Simulation summary

HSE06 hybrid DFT run on AlN, P interstitial, defect charge of -1 finished: shortest P–N interatomic distance = 1.71 angstrom, bond-stretching force constant k between P and its nearest N neighbor = 23.9 eV/Å², shortest P–Al interatomic distance = 2.14 angstrom, bond-stretching force constant k between P and its nearest Al neighbor = 17.0 eV/Å², P–Al distance to the 2nd nearest Al atom = 2.15 angstrom, P–Al stretching force constant for the 2nd nearest Al atom = 15.3 eV/Å²
r2SCAN meta-GGA run on InN, P-on-In substitution, defect charge of +2 finished: shortest P–N distance around P (×4) = 1.71 angstrom, stretching force constant between phosphorus and each of its 4 nearest nitrogen atoms = 10.1 eV/Å²